Simulation summary

Formula & Space group & System & Functional & Remark & E_vac − E_F [eV] \\
\hline
copper & No. 225 & (5 3 -1) face, unreconstructed (110) vicinal & r2SCAN+rVV10 on rescaled PBEsol geometries & not checked against measurements & 4.44 \\